Relaxed structures from a DFT study of SiH(NMe2)3 adsorbed on W(110), with half a layer of O in threefold hollows (2×1)

They can include metastable forms and reference structures, such as a clean host or a free molecule. Learned potentials proposed many of the starting structures, and made any amorphous part.

A slab (C6H19N3O8SiW64), relaxed in r2SCAN+rVV10 with the first 32 atoms held:
101
Lattice="10.9511 0 0 -3.6504 10.3248 0 0 0 29" pbc="T T F"
W 0.913 1.291 5
W 3.65 1.291 5
W 6.388 1.291 5
W 9.126 1.291 5
W 0 3.872 5
W 2.738 3.872 5
W 5.476 3.872 5
W 8.213 3.872 5
W -0.913 6.453 5
W 1.825 6.453 5
W 4.563 6.453 5
W 7.301 6.453 5
W -1.825 9.034 5
W 0.913 9.034 5
W 3.65 9.034 5
W 6.388 9.034 5
W 0 0 7.235
W 2.738 0 7.235
W 5.476 0 7.235
W 8.213 0 7.235
W -0.913 2.581 7.235
W 1.825 2.581 7.235
W 4.563 2.581 7.235
W 7.301 2.581 7.235
W -1.825 5.162 7.235
W 0.913 5.162 7.235
W 3.65 5.162 7.235
W 6.388 5.162 7.235
W -2.738 7.744 7.235
W 0 7.744 7.235
W 2.738 7.744 7.235
W 5.476 7.744 7.235
W 9.111 1.31 9.447
W 2.714 3.87 9.444
W 0.903 1.299 9.49
W 3.637 1.298 9.454
W 6.38 1.301 9.492
W -0.012 3.882 9.491
W 5.462 3.882 9.495
W 8.192 3.888 9.456
W -0.923 6.465 9.495
W 1.816 6.47 9.476
W 4.537 6.477 9.51
W 7.266 6.469 9.463
W -1.83 9.044 9.488
W 0.92 9.031 9.472
W 3.659 9.034 9.533
W 6.364 9.046 9.47
W 5.384 0.064 11.637
W 10.866 0.116 11.642
W 3.532 5.207 11.622
W 8.131 7.829 11.629
W 8.236 0.007 11.693
W 1.845 2.552 11.702
W 7.31 2.569 11.701
W 4.465 2.655 11.661
W 9.938 2.669 11.659
W 0.904 5.118 11.693
W 6.374 5.151 11.704
W 9.013 5.237 11.658
W 0.011 7.697 11.702
W -0.885 10.293 11.701
W 5.567 7.774 11.841
W 2.591 7.741 11.873
O 6.824 0.925 12.835
O 1.371 0.908 12.854
O 0.427 3.475 12.856
O 5.905 3.493 12.855
O -0.509 6.049 12.861
O 4.911 6.017 12.867
O -1.383 8.628 12.854
O 4.166 8.768 13.061
N 2.52 7.387 14.134
N 6.187 7.9 14.143
H 6.311 10.029 14.161
H 2.829 5.295 14.346
H -3.08 9.187 14.329
H 1.825 9.39 14.428
H 1.127 5.817 14.463
H 6.535 5.839 14.524
H 7.996 6.86 14.53
H 0.56 8.143 14.49
Si 4.337 7.885 14.646
C 6.814 9.16 14.598
H 7.74 0.48 14.73
C 2.158 6.077 14.707
C 6.936 6.813 14.799
C 1.595 8.375 14.757
H 4.493 6.631 15.43
H 6.73 9.253 15.686
C 7.715 0.167 15.769
H 2.251 6.112 15.799
H 1.692 8.341 15.848
H 6.854 6.914 15.889
N 4.184 9.057 15.897
H 6.765 0.526 16.194
H 8.526 0.678 16.306
C 4.159 8.649 17.288
H 4.252 7.568 17.381
H 3.221 8.957 17.775
H 4.981 9.114 17.851

A slab (C6H19N3O8SiW64), relaxed in r2SCAN+rVV10 with the first 32 atoms held:
101
Lattice="10.9511 0 0 -3.6504 10.3248 0 0 0 29" pbc="T T F"
W 0.913 1.291 5
W 3.65 1.291 5
W 6.388 1.291 5
W 9.126 1.291 5
W 0 3.872 5
W 2.738 3.872 5
W 5.476 3.872 5
W 8.213 3.872 5
W -0.913 6.453 5
W 1.825 6.453 5
W 4.563 6.453 5
W 7.301 6.453 5
W -1.825 9.034 5
W 0.913 9.034 5
W 3.65 9.034 5
W 6.388 9.034 5
W 0 0 7.235
W 2.738 0 7.235
W 5.476 0 7.235
W 8.213 0 7.235
W -0.913 2.581 7.235
W 1.825 2.581 7.235
W 4.563 2.581 7.235
W 7.301 2.581 7.235
W -1.825 5.162 7.235
W 0.913 5.162 7.235
W 3.65 5.162 7.235
W 6.388 5.162 7.235
W -2.738 7.744 7.235
W 0 7.744 7.235
W 2.738 7.744 7.235
W 5.476 7.744 7.235
W 6.373 9.057 9.45
W 0.903 1.301 9.496
W 3.631 1.3 9.458
W 6.374 1.301 9.501
W 9.105 1.305 9.461
W -0.009 3.88 9.499
W 2.723 3.886 9.472
W 5.458 3.889 9.504
W 8.194 3.881 9.459
W -0.919 6.461 9.496
W 1.82 6.458 9.473
W 4.558 6.466 9.498
W 7.284 6.466 9.456
W -1.834 9.043 9.496
W 0.896 9.044 9.458
W 3.64 9.046 9.498
W 5.376 0.08 11.667
W 10.848 0.084 11.658
W 1.828 2.548 11.705
W 7.309 2.555 11.717
W 4.459 2.656 11.658
W 9.928 2.661 11.665
W 0.904 5.128 11.711
W 6.397 5.139 11.703
W 9.012 5.246 11.659
W 0.014 7.717 11.71
W 5.492 7.725 11.69
W 2.64 7.826 11.658
W 8.118 7.831 11.653
W -0.898 10.294 11.712
W 4.572 10.302 11.716
W 3.523 5.205 11.77
O 1.331 0.89 12.855
O 6.803 0.901 12.87
O 0.424 3.481 12.864
O 5.897 3.479 12.864
O -0.492 6.062 12.861
O 5.067 6.136 12.865
O -1.4 8.644 12.86
O 4.085 8.649 12.857
H 3.205 4.822 13.679
H 1.794 7.932 14.402
H 2.908 2.459 14.506
H 6.946 5.09 14.673
H 1.123 6.335 14.784
H 1.222 2.426 15.034
H 6.018 6.551 15.023
Si 3.502 5.089 15.23
C 1.73 7.15 15.18
C 2.247 2.623 15.363
H 6.039 2.876 15.394
C 6.285 5.571 15.409
H 4.181 8.458 15.478
N 3.036 6.679 15.587
N 5.112 4.758 15.673
N 2.392 3.972 15.869
H 1.196 7.59 16.032
H 2.514 1.877 16.125
C 5.489 3.437 16.159
C 3.854 7.706 16.206
H 6.861 5.696 16.335
H 4.61 2.867 16.451
H 0.459 4.146 16.686
H 4.728 7.265 16.681
H 6.135 3.542 17.038
C 1.51 4.263 16.981
H 3.272 8.216 16.983
H 1.661 5.284 17.329
H 1.7 3.582 17.821

A slab (C6H19N3O8SiW64), relaxed in r2SCAN+rVV10 with the first 32 atoms held:
101
Lattice="10.9511 0 0 -3.6504 10.3248 0 0 0 29" pbc="T T F"
W 0.913 1.291 5
W 3.65 1.291 5
W 6.388 1.291 5
W 9.126 1.291 5
W 0 3.872 5
W 2.738 3.872 5
W 5.476 3.872 5
W 8.213 3.872 5
W -0.913 6.453 5
W 1.825 6.453 5
W 4.563 6.453 5
W 7.301 6.453 5
W -1.825 9.034 5
W 0.913 9.034 5
W 3.65 9.034 5
W 6.388 9.034 5
W 0 0 7.235
W 2.738 0 7.235
W 5.476 0 7.235
W 8.213 0 7.235
W -0.913 2.581 7.235
W 1.825 2.581 7.235
W 4.563 2.581 7.235
W 7.301 2.581 7.235
W -1.825 5.162 7.235
W 0.913 5.162 7.235
W 3.65 5.162 7.235
W 6.388 5.162 7.235
W -2.738 7.744 7.235
W 0 7.744 7.235
W 2.738 7.744 7.235
W 5.476 7.744 7.235
W 0.905 1.298 9.498
W 3.633 1.302 9.456
W 6.379 1.3 9.494
W 9.11 1.302 9.46
W -0.008 3.88 9.495
W 2.721 3.885 9.461
W 5.465 3.883 9.498
W 8.192 3.877 9.451
W -0.925 6.46 9.494
W 1.8 6.468 9.47
W 4.55 6.467 9.505
W 7.282 6.463 9.456
W -1.826 9.036 9.503
W 0.891 9.042 9.474
W 3.643 9.044 9.503
W 6.373 9.044 9.461
W 5.378 0.106 11.649
W 9.021 5.239 11.636
W 10.856 0.084 11.661
W 1.845 2.555 11.711
W 7.318 2.561 11.709
W 4.469 2.667 11.666
W 9.943 2.663 11.661
W 0.92 5.132 11.707
W 6.403 5.138 11.71
W 3.556 5.244 11.669
W 5.503 7.72 11.721
W 2.661 7.828 11.667
W 8.125 7.827 11.664
W -0.897 10.305 11.714
W 4.587 10.299 11.716
W 0.054 7.736 11.812
O 1.344 0.91 12.863
O 6.836 0.915 12.854
O 0.435 3.48 12.861
O 5.905 3.488 12.864
O -0.52 5.987 12.867
O 5.002 6.073 12.868
O 4.078 8.648 12.876
O -1.436 8.682 12.872
H 0.882 7.821 13.636
H 2.737 4.887 14.397
H 8.189 7.105 14.54
H 0.981 10.158 14.461
H 3.148 6.576 14.755
H -1.71 5.741 14.93
H 6.293 0.012 15.038
C 2.659 5.686 15.154
Si 0.611 7.482 15.193
H 0.386 4.046 15.305
C -2.095 6.683 15.31
H -2.151 9.372 15.347
C 1.629 10.056 15.34
N 1.28 5.957 15.506
N -1.027 7.603 15.645
N 1.583 8.705 15.856
H 3.225 5.352 16.034
H 4.928 0.459 16.085
C 0.591 4.808 16.067
C -1.56 8.873 16.124
H 8.242 6.488 16.198
H -0.755 9.536 16.434
H -0.345 5.112 16.53
H 1.217 4.354 16.844
H 3.49 8.71 16.752
C 2.443 8.505 17.006
H -2.209 8.695 16.989
H 2.367 7.479 17.363
H 2.16 9.176 17.828

A slab (C6H19N3O8SiW64), relaxed in r2SCAN+rVV10 with the first 32 atoms held:
101
Lattice="10.9511 0 0 -3.6504 10.3248 0 0 0 29" pbc="T T F"
W 0.913 1.291 5
W 3.65 1.291 5
W 6.388 1.291 5
W 9.126 1.291 5
W 0 3.872 5
W 2.738 3.872 5
W 5.476 3.872 5
W 8.213 3.872 5
W -0.913 6.453 5
W 1.825 6.453 5
W 4.563 6.453 5
W 7.301 6.453 5
W -1.825 9.034 5
W 0.913 9.034 5
W 3.65 9.034 5
W 6.388 9.034 5
W 0 0 7.235
W 2.738 0 7.235
W 5.476 0 7.235
W 8.213 0 7.235
W -0.913 2.581 7.235
W 1.825 2.581 7.235
W 4.563 2.581 7.235
W 7.301 2.581 7.235
W -1.825 5.162 7.235
W 0.913 5.162 7.235
W 3.65 5.162 7.235
W 6.388 5.162 7.235
W -2.738 7.744 7.235
W 0 7.744 7.235
W 2.738 7.744 7.235
W 5.476 7.744 7.235
W 9.114 1.314 9.44
W 2.716 3.869 9.446
W 0.905 1.299 9.488
W 3.639 1.298 9.456
W 6.382 1.302 9.494
W -0.011 3.881 9.49
W 5.462 3.887 9.506
W 8.185 3.891 9.457
W -0.923 6.465 9.491
W 1.816 6.468 9.473
W 4.539 6.474 9.526
W 7.264 6.469 9.467
W -1.827 9.043 9.489
W 0.922 9.034 9.473
W 3.656 9.036 9.516
W 6.367 9.043 9.464
W 5.391 0.066 11.646
W 10.873 0.113 11.631
W 3.519 5.207 11.631
W 8.999 5.238 11.644
W 8.147 7.834 11.633
W 1.843 2.546 11.706
W 4.465 2.646 11.663
W 7.31 2.565 11.704
W 9.936 2.664 11.653
W 0.905 5.116 11.687
W 6.369 5.148 11.739
W 0.021 7.698 11.703
W -0.873 10.294 11.708
W 4.593 10.321 11.683
W 5.581 7.767 11.833
W 2.62 7.729 11.853
O 6.84 0.915 12.842
O -0.519 6.04 12.843
O 1.363 0.898 12.854
O 0.422 3.471 12.853
O 5.907 3.482 12.862
O -1.37 8.637 12.861
O 4.171 8.772 12.905
O 4.845 6.051 13.042
N 2.697 7.173 14.106
N 6.271 7.746 14.095
H 2.434 5.051 14.173
H 7.127 5.798 14.302
H 8.304 7.131 14.332
H 0.955 5.996 14.436
H 7.561 9.4 14.398
H 5.823 9.805 14.374
H 4.511 4.144 14.524
H 2.51 9.254 14.549
C 2.027 5.958 14.629
C 7.298 6.824 14.633
Si 4.556 7.087 14.614
H 0.989 8.326 14.606
C 6.56 9.067 14.687
C 2.058 8.306 14.833
C 4.718 4.392 15.559
H 4.393 8.223 15.569
H 2.187 5.881 15.71
H 7.255 6.83 15.728
H 5.682 3.929 15.815
N 4.739 5.822 15.773
H 6.522 9.005 15.78
H 2.185 8.176 15.914
H 3.949 3.918 16.187
C 4.923 6.129 17.177
H 4.934 7.205 17.345
H 5.869 5.71 17.552
H 4.116 5.696 17.788

A slab (C6H19N3O8SiW64), relaxed in r2SCAN+rVV10 with the first 32 atoms held:
101
Lattice="10.9511 0 0 -3.6504 10.3248 0 0 0 29" pbc="T T F"
W 0.913 1.291 5
W 3.65 1.291 5
W 6.388 1.291 5
W 9.126 1.291 5
W 0 3.872 5
W 2.738 3.872 5
W 5.476 3.872 5
W 8.213 3.872 5
W -0.913 6.453 5
W 1.825 6.453 5
W 4.563 6.453 5
W 7.301 6.453 5
W -1.825 9.034 5
W 0.913 9.034 5
W 3.65 9.034 5
W 6.388 9.034 5
W 0 0 7.235
W 2.738 0 7.235
W 5.476 0 7.235
W 8.213 0 7.235
W -0.913 2.581 7.235
W 1.825 2.581 7.235
W 4.563 2.581 7.235
W 7.301 2.581 7.235
W -1.825 5.162 7.235
W 0.913 5.162 7.235
W 3.65 5.162 7.235
W 6.388 5.162 7.235
W -2.738 7.744 7.235
W 0 7.744 7.235
W 2.738 7.744 7.235
W 5.476 7.744 7.235
W 0.896 1.312 9.511
W 3.629 1.306 9.46
W 6.374 1.293 9.489
W 9.113 1.302 9.469
W 0.003 3.881 9.504
W 2.717 3.886 9.462
W 5.469 3.877 9.493
W 8.199 3.879 9.465
W -0.923 6.463 9.492
W 1.811 6.47 9.46
W 4.553 6.46 9.501
W 7.283 6.465 9.457
W -1.835 9.044 9.497
W 0.895 9.044 9.454
W 3.643 9.041 9.495
W 6.374 9.045 9.462
W 9.037 5.263 11.643
W 5.381 0.098 11.652
W 10.852 0.075 11.673
W 1.823 2.562 11.737
W 7.316 2.56 11.726
W 9.91 2.649 11.705
W 4.461 2.679 11.654
W 0.911 5.129 11.7
W 6.395 5.138 11.709
W 3.546 5.245 11.667
W 0.02 7.726 11.702
W 5.5 7.717 11.715
W 2.644 7.833 11.666
W 8.116 7.83 11.666
W -0.898 10.306 11.704
W 4.565 10.282 11.707
O -0.45 6.088 12.837
O 1.362 0.894 12.863
O 6.816 0.86 12.875
O 5.899 3.483 12.871
O 4.991 6.069 12.86
O 4.08 8.639 12.862
O -1.385 8.652 12.855
H 8.687 2.88 13.047
O 0.499 3.451 13.162
H 2.991 3.808 14.124
H 9.24 1.206 14.511
H 6.855 10.295 14.478
Si 0.208 3.425 14.875
H -2.009 6.204 14.912
C 10.074 0.794 15.077
H 7.656 4.012 15.074
C 2.904 4.247 15.122
H 3.305 5.267 15.075
H -0.277 6.174 15.248
N -1.209 4.281 15.292
H 1.731 0.415 15.358
N 0.125 1.79 15.383
C -1.229 5.721 15.511
N 1.53 4.24 15.576
H 8.521 2.604 15.702
C 8.486 3.688 15.717
H 3.555 3.662 15.789
H 9.678 0.338 15.995
C 1.281 1.169 16.017
H 2.038 1.911 16.261
H -1.442 5.932 16.569
H 8.25 4 16.744
H 0.977 0.671 16.946
C 1.432 4.678 16.96
H 1.768 5.717 17.062
H 0.404 4.612 17.315
H 2.059 4.059 17.615

A slab (C6H19N3O8SiW64), relaxed in r2SCAN+rVV10 with the first 32 atoms held:
101
Lattice="10.9511 0 0 -3.6504 10.3248 0 0 0 29" pbc="T T F"
W 0.913 1.291 5
W 3.65 1.291 5
W 6.388 1.291 5
W 9.126 1.291 5
W 0 3.872 5
W 2.738 3.872 5
W 5.476 3.872 5
W 8.213 3.872 5
W -0.913 6.453 5
W 1.825 6.453 5
W 4.563 6.453 5
W 7.301 6.453 5
W -1.825 9.034 5
W 0.913 9.034 5
W 3.65 9.034 5
W 6.388 9.034 5
W 0 0 7.235
W 2.738 0 7.235
W 5.476 0 7.235
W 8.213 0 7.235
W -0.913 2.581 7.235
W 1.825 2.581 7.235
W 4.563 2.581 7.235
W 7.301 2.581 7.235
W -1.825 5.162 7.235
W 0.913 5.162 7.235
W 3.65 5.162 7.235
W 6.388 5.162 7.235
W -2.738 7.744 7.235
W 0 7.744 7.235
W 2.738 7.744 7.235
W 5.476 7.744 7.235
W 0.904 1.301 9.496
W 3.627 1.299 9.457
W 6.377 1.299 9.493
W 9.107 1.305 9.451
W -0.008 3.881 9.501
W 2.722 3.884 9.463
W 5.467 3.885 9.504
W 8.19 3.889 9.465
W -0.922 6.466 9.499
W 1.811 6.463 9.45
W 4.567 6.454 9.505
W 7.277 6.463 9.473
W -1.832 9.04 9.5
W 0.9 9.044 9.463
W 3.641 9.042 9.49
W 6.374 9.05 9.465
W 4.449 2.649 11.65
W 3.537 5.274 11.641
W 9.035 5.262 11.647
W 5.365 0.089 11.663
W 10.837 0.126 11.659
W 1.826 2.539 11.717
W 7.306 2.564 11.694
W 9.947 2.661 11.666
W 0.949 5.132 11.716
W 0.018 7.721 11.711
W 5.458 7.708 11.719
W 2.658 7.822 11.658
W 8.121 7.822 11.676
W -0.901 10.293 11.713
W 4.555 10.312 11.694
W 6.432 5.161 11.814
O 5.866 3.44 12.848
H 6.899 8.702 12.79
O 1.37 0.9 12.882
O 6.818 0.92 12.856
O 0.413 3.484 12.87
O -0.472 6.046 12.861
O -1.358 8.635 12.877
O 4.077 8.679 12.862
O 4.992 6.01 13.168
H 3.975 2.248 14.573
H 7.33 3.107 14.598
N 7.068 5.209 14.552
H 7.465 7.3 14.561
H 5.558 8.402 14.608
H -2.064 6.266 14.663
H 2.286 3.946 14.754
Si 5.326 5.503 14.753
H 8.79 4.059 14.869
C 7.854 6.38 14.994
C 7.718 4.003 15.077
H 5.591 2.53 15.218
N 4.321 4.221 15.236
C 4.547 2.795 15.34
H 2.702 5.587 15.272
C 2.907 4.529 15.444
C 5.225 8.197 15.621
N 4.998 6.781 15.834
H 4.303 8.769 15.776
H 7.837 6.482 16.086
H 7.586 3.91 16.163
H 4.204 2.435 16.318
H 5.986 8.577 16.317
H 2.602 4.28 16.469
C 4.639 6.516 17.218
H 4.539 5.448 17.399
H 3.688 7.002 17.473
H 5.404 6.913 17.898

A slab (C6H19N3O8SiW64), relaxed in r2SCAN+rVV10 with the first 32 atoms held:
101
Lattice="10.9511 0 0 -3.6504 10.3248 0 0 0 29" pbc="T T F"
W 0.913 1.291 5
W 3.65 1.291 5
W 6.388 1.291 5
W 9.126 1.291 5
W 0 3.872 5
W 2.738 3.872 5
W 5.476 3.872 5
W 8.213 3.872 5
W -0.913 6.453 5
W 1.825 6.453 5
W 4.563 6.453 5
W 7.301 6.453 5
W -1.825 9.034 5
W 0.913 9.034 5
W 3.65 9.034 5
W 6.388 9.034 5
W 0 0 7.235
W 2.738 0 7.235
W 5.476 0 7.235
W 8.213 0 7.235
W -0.913 2.581 7.235
W 1.825 2.581 7.235
W 4.563 2.581 7.235
W 7.301 2.581 7.235
W -1.825 5.162 7.235
W 0.913 5.162 7.235
W 3.65 5.162 7.235
W 6.388 5.162 7.235
W -2.738 7.744 7.235
W 0 7.744 7.235
W 2.738 7.744 7.235
W 5.476 7.744 7.235
W 0.903 1.298 9.521
W 3.63 1.309 9.462
W 6.38 1.296 9.493
W 9.123 1.295 9.467
W -0.009 3.884 9.491
W 2.722 3.892 9.452
W 5.469 3.885 9.494
W 8.199 3.884 9.459
W -0.927 6.464 9.497
W 1.808 6.468 9.458
W 4.555 6.462 9.495
W 7.283 6.464 9.455
W 0.893 9.046 9.456
W 3.636 9.044 9.498
W -1.842 9.056 9.506
W 6.381 9.054 9.48
W 8.106 7.807 11.646
W 5.349 0.091 11.678
W 1.826 2.591 11.69
W 7.322 2.554 11.703
W 4.465 2.705 11.656
W 9.956 2.651 11.65
W 6.404 5.13 11.71
W 0.925 5.155 11.7
W 3.558 5.248 11.669
W 9.024 5.253 11.669
W 0.001 7.73 11.707
W 5.471 7.698 11.7
W 2.62 7.828 11.661
W -0.938 10.292 11.696
W 4.541 10.278 11.687
W 10.76 0.051 11.805
H 4.281 1.087 12.809
O 0.452 3.525 12.843
O 6.856 0.886 12.86
O 5.943 3.489 12.872
O -0.486 6.071 12.862
O 4.982 6.058 12.865
O -1.401 8.628 12.874
O 4.065 8.622 12.864
O 1.63 1.015 13.161
N 6.885 10.173 14.323
H 8.828 1.128 14.401
H 0.051 10.049 14.401
H 6.356 8.129 14.45
H -2.843 8.429 14.555
Si 0.991 0.902 14.705
H 9.583 2.804 14.695
H 4.861 9.762 14.744
C 7.127 8.796 14.844
C 9.222 0.248 14.895
H -0.411 4.195 15.127
N 0.574 2.371 15.444
C -0.645 3.167 15.419
H 1.851 4.05 15.38
C -0.272 9.828 15.415
H -0.344 8.737 15.513
N 2.125 0.159 15.727
H 7.055 8.792 15.938
H 9.313 0.443 15.971
C 1.67 3.164 16.002
H 2.59 2.583 16.052
H 0.511 10.183 16.097
H -1.118 3.184 16.409
H 1.417 3.502 17.014
C 1.797 0.04 17.139
H 0.845 0.525 17.361
H -1.923 9.311 17.44
H 2.569 0.512 17.76

A slab (C6H19N3O8SiW64), relaxed in rev-vdW-DF2 with the first 32 atoms held:
101
Lattice="10.9873 0 0 -3.6624 10.3589 0 0 0 29.0957" pbc="T T F"
W 0.916 1.295 5.017
W 3.662 1.295 5.017
W 6.409 1.295 5.017
W 9.156 1.295 5.017
W 0 3.885 5.017
W 2.747 3.885 5.017
W 5.494 3.885 5.017
W 8.24 3.885 5.017
W -0.916 6.474 5.017
W 1.831 6.474 5.017
W 4.578 6.474 5.017
W 7.325 6.474 5.017
W -1.831 9.064 5.017
W 0.916 9.064 5.017
W 3.662 9.064 5.017
W 6.409 9.064 5.017
W 0 0 7.259
W 2.747 0 7.259
W 5.494 0 7.259
W 8.24 0 7.259
W -0.916 2.59 7.259
W 1.831 2.59 7.259
W 4.578 2.59 7.259
W 7.325 2.59 7.259
W -1.831 5.179 7.259
W 0.916 5.179 7.259
W 3.662 5.179 7.259
W 6.409 5.179 7.259
W -2.747 7.77 7.259
W 0 7.77 7.259
W 2.747 7.77 7.259
W 5.494 7.77 7.259
W 0.905 1.303 9.519
W 3.649 1.303 9.483
W 6.401 1.305 9.521
W 9.14 1.316 9.476
W -0.013 3.895 9.52
W 2.722 3.884 9.472
W 5.479 3.894 9.525
W 8.218 3.903 9.484
W -0.928 6.485 9.524
W 1.821 6.493 9.505
W 4.552 6.501 9.541
W 7.288 6.492 9.491
W -1.836 9.075 9.516
W 0.923 9.062 9.501
W 6.383 9.076 9.5
W 3.669 9.061 9.563
W 8.259 0.009 11.727
W 5.399 0.068 11.676
W 10.899 0.124 11.678
W 1.846 2.565 11.735
W 7.329 2.583 11.733
W 4.475 2.669 11.698
W 9.967 2.685 11.697
W 0.9 5.139 11.724
W 3.538 5.228 11.66
W 6.388 5.173 11.736
W 9.037 5.26 11.693
W 0.006 7.726 11.734
W 8.155 7.863 11.663
W -0.891 10.331 11.734
W 2.593 7.767 11.915
W 5.578 7.806 11.881
O 1.379 0.914 12.898
O 6.852 0.934 12.881
O 0.431 3.489 12.902
O 5.927 3.509 12.9
O 4.926 6.041 12.912
O -0.512 6.072 12.904
O -1.387 8.662 12.898
O 4.169 8.799 13.103
N 2.51 7.418 14.189
N 6.202 7.935 14.2
H 6.308 10.075 14.216
H 2.817 5.313 14.394
H -3.101 9.237 14.387
H 1.106 5.843 14.522
H 0.54 8.171 14.548
H 1.806 9.431 14.472
H 6.556 5.863 14.575
H 8.025 6.894 14.572
Si 4.341 7.901 14.71
C 6.821 9.203 14.657
H 7.641 0.463 14.816
C 2.147 6.103 14.763
C 1.582 8.41 14.812
C 6.96 6.844 14.851
H 4.501 6.631 15.485
H 6.737 9.295 15.754
C 7.688 0.146 15.863
H 2.245 6.136 15.864
H 6.887 6.943 15.95
H 1.683 8.383 15.911
N 4.186 9.069 15.981
H 6.752 0.484 16.352
H 8.524 0.682 16.355
C 4.236 8.647 17.371
H 4.359 7.56 17.451
H 3.308 8.931 17.908
H 5.079 9.13 17.906

A slab (C6H19N3O8SiW64), relaxed in vdW-DF2 with the first 32 atoms held:
101
Lattice="11.2424 0 0 -3.7475 10.5994 0 0 0 29.7714" pbc="T T F"
W 0.937 1.325 5.133
W 3.747 1.325 5.133
W 6.558 1.325 5.133
W 9.369 1.325 5.133
W 0 3.975 5.133
W 2.811 3.975 5.133
W 5.622 3.975 5.133
W 8.431 3.975 5.133
W -0.937 6.625 5.133
W 1.873 6.625 5.133
W 4.684 6.625 5.133
W 7.495 6.625 5.133
W -1.874 9.274 5.133
W 0.937 9.274 5.133
W 3.747 9.274 5.133
W 6.558 9.274 5.133
W 0 0 7.428
W 2.811 0 7.428
W 5.622 0 7.428
W 8.431 0 7.428
W -0.937 2.65 7.428
W 1.873 2.65 7.428
W 4.684 2.65 7.428
W 7.495 2.65 7.428
W -1.874 5.299 7.428
W 0.937 5.299 7.428
W 3.747 5.299 7.428
W 6.558 5.299 7.428
W -2.811 7.95 7.428
W 0 7.95 7.428
W 2.811 7.95 7.428
W 5.622 7.95 7.428
W 0.928 1.334 9.742
W 3.733 1.335 9.704
W 6.551 1.336 9.744
W 9.351 1.345 9.696
W -0.011 3.985 9.743
W 2.786 3.975 9.695
W 5.609 3.983 9.747
W 8.41 3.992 9.704
W -0.947 6.635 9.747
W 1.865 6.644 9.73
W 7.457 6.643 9.712
W -1.875 9.285 9.736
W 0.948 9.271 9.725
W 6.531 9.286 9.723
W 4.658 6.654 9.768
W 3.76 9.268 9.799
W 5.516 0.075 11.944
W 11.145 0.132 11.946
W 3.611 5.357 11.939
W 8.338 8.044 11.932
W 1.908 2.616 12.013
W 7.519 2.632 12.009
W 4.569 2.733 11.97
W 10.191 2.744 11.969
W 0.938 5.248 12.001
W 6.556 5.282 12.007
W 9.239 5.383 11.966
W 0.019 7.895 12.007
W -0.896 10.564 12.007
W 4.723 10.595 12.006
W 2.628 7.95 12.226
W 5.734 7.982 12.174
O 1.411 0.921 13.178
O 7.02 0.943 13.159
O 0.441 3.558 13.181
O 6.071 3.577 13.176
O -0.519 6.2 13.184
O 5.053 6.165 13.182
O -1.418 8.853 13.173
O 4.277 8.979 13.425
N 2.488 7.734 14.59
N 6.304 8.136 14.649
H 6.567 10.268 14.673
H -3.171 9.339 14.839
H 1.797 9.764 14.836
H 2.758 5.625 14.861
H 0.52 8.535 14.94
H 6.533 6.042 15.032
H 1.067 6.171 14.97
H 8.052 6.97 15.047
H 7.976 0.574 15.148
Si 4.399 8.213 15.099
C 7.016 9.376 15.111
C 2.101 6.421 15.208
C 1.557 8.763 15.194
C 6.992 6.985 15.316
H 4.489 6.937 15.847
C 7.927 0.279 16.191
H 6.944 9.469 16.201
H 2.198 6.484 16.299
H 1.655 8.759 16.285
N 4.255 9.421 16.342
H 6.92 7.084 16.407
H 6.981 0.669 16.598
H 8.747 0.771 16.734
C 4.205 9.021 17.758
H 4.263 7.938 17.862
H 3.271 9.362 18.23
H 5.038 9.465 18.322

A slab (C6H19N3O8SiW64), relaxed in rev-vdW-DF2 with the first 32 atoms held:
101
Lattice="10.9873 0 0 -3.6624 10.3589 0 0 0 29.0957" pbc="T T F"
W 0.916 1.295 5.017
W 3.662 1.295 5.017
W 6.409 1.295 5.017
W 9.156 1.295 5.017
W 0 3.885 5.017
W 2.747 3.885 5.017
W 5.494 3.885 5.017
W 8.24 3.885 5.017
W -0.916 6.474 5.017
W 1.831 6.474 5.017
W 4.578 6.474 5.017
W 7.325 6.474 5.017
W -1.831 9.064 5.017
W 0.916 9.064 5.017
W 3.662 9.064 5.017
W 6.409 9.064 5.017
W 0 0 7.259
W 2.747 0 7.259
W 5.494 0 7.259
W 8.24 0 7.259
W -0.916 2.59 7.259
W 1.831 2.59 7.259
W 4.578 2.59 7.259
W 7.325 2.59 7.259
W -1.831 5.179 7.259
W 0.916 5.179 7.259
W 3.662 5.179 7.259
W 6.409 5.179 7.259
W -2.747 7.77 7.259
W 0 7.77 7.259
W 2.747 7.77 7.259
W 5.494 7.77 7.259
W 0.905 1.306 9.524
W 3.638 1.305 9.485
W 6.397 1.303 9.523
W 9.136 1.311 9.48
W -0.009 3.894 9.53
W 2.731 3.899 9.493
W 5.485 3.899 9.536
W 8.216 3.903 9.493
W -0.927 6.488 9.529
W 1.816 6.485 9.479
W 4.58 6.476 9.531
W 7.3 6.485 9.5
W -1.838 9.069 9.528
W 0.902 9.075 9.492
W 3.653 9.071 9.519
W 6.394 9.081 9.495
W 5.376 0.095 11.7
W 10.87 0.138 11.697
W 1.824 2.55 11.749
W 7.322 2.577 11.726
W 4.457 2.661 11.688
W 9.973 2.676 11.704
W 0.946 5.153 11.747
W 3.546 5.297 11.681
W 9.058 5.287 11.684
W 0.013 7.75 11.743
W 5.469 7.735 11.748
W 2.662 7.852 11.695
W 8.147 7.852 11.71
W -0.911 10.33 11.746
W 4.566 10.349 11.726
W 6.444 5.179 11.838
H 6.918 8.726 12.831
O 1.377 0.906 12.93
O 6.842 0.926 12.9
O 0.416 3.498 12.915
O 5.883 3.46 12.893
O -0.471 6.07 12.905
O -1.362 8.666 12.921
O 4.09 8.71 12.904
O 5.024 6.039 13.213
H 3.945 2.297 14.641
H 7.535 7.317 14.648
H 5.604 8.458 14.646
H 7.31 3.108 14.684
N 7.095 5.224 14.665
H 2.261 4.034 14.804
Si 5.349 5.545 14.826
H -2.043 6.246 14.775
H 8.804 4.031 14.947
C 7.902 6.386 15.1
C 7.726 3.997 15.17
H 5.565 2.566 15.321
N 4.307 4.279 15.309
H 2.707 5.682 15.322
C 4.515 2.845 15.422
C 2.892 4.614 15.501
C 5.26 8.265 15.665
H 4.334 8.851 15.811
N 5.022 6.849 15.893
H 7.885 6.505 16.2
H 7.608 3.894 16.267
H 4.147 2.49 16.403
H 6.024 8.652 16.367
H 2.57 4.373 16.532
C 4.682 6.592 17.288
H 4.566 5.517 17.475
H 3.737 7.097 17.563
H 5.472 6.978 17.961
